First-principles data

formula; system; method; remark; density of states at the Fermi level in cation plane 1 [per eV per cation]; density of states at the Fermi level in cation plane 2 [per eV per cation]; density of states at the Fermi level in cation plane 3 [per eV per cation]; density of states at the Fermi level in cation plane 4 [per eV per cation]; density of states at the Fermi level in cation plane 5 [per eV per cation]; density of states at the Fermi level in cation plane 6 [per eV per cation]
ferroelectric o-phase (Pca21) ZrO2 (001) layer between two grounded Ag (111) contacts; 8 cation planes thick, fcc Ag strained to fit the film, abrupt single-domain model, polarization counted from cubic fluorite, planes counted from the interface that the polarization points away from; r2SCAN+rVV10; "not checked against measurements; the electrode is strained by up to 5.3%"; 0.0086; 0.00057; 3.7e-05; 5.8e-06; 4.4e-05; 0.00058
a shorted capacitor of polar (Pca21) ZrO2 (001) between CoAl(110) electrodes; 8 cation planes thick, CsCl-type CoAl strained to fit the film, abrupt single-domain model, polarization counted from cubic fluorite, planes counted from the interface that the polarization points away from; r2SCAN+rVV10; "not checked against measurements; the electrode is strained by up to 6.5%"; 0.033; 0.0023; 0.00011; 8.9e-06; 2.1e-05; 0.00033
a shorted capacitor of wurtzite Al0.86Sc0.14N (0001) between Mo(111) electrodes; 8 cation planes thick, ordered alloy with zigzag chains of the rarer cation, bcc Mo strained to fit the film, abrupt single-domain model, planes counted from the interface that the polarization points away from; r2SCAN+rVV10; "not checked against measurements; the electrode is strained by up to 5.8%"; 0.014; 0.0016; 0.00015; 2.8e-05; 6.5e-05; 0.00056
ferroelectric o-phase (Pca21) HfO2 (001) layer between two grounded Ti (0001) contacts; 8 cation planes thick, hcp Ti strained to fit the film, abrupt single-domain model, polarization counted from cubic fluorite, planes counted from the interface that the polarization points away from; r2SCAN+rVV10; not checked against measurements; 0.087; 0.0048; 0.00055; 8.3e-05; 0.00032; 0.0043